Computed values

Q: What does PET-OMAD-S (machine-learned potential) give for PdPtGeSi (Pmn21) (2 + 2 superlattice)?
A: The enthalpy of formation is -0.60 eV/atom.

Task: estimate the PET-OMat-S (machine-learned potential) result for BaNiPdAs2 (P21/m) (1 + 1 superlattice).
Answer: enthalpy of formation -0.68 eV/atom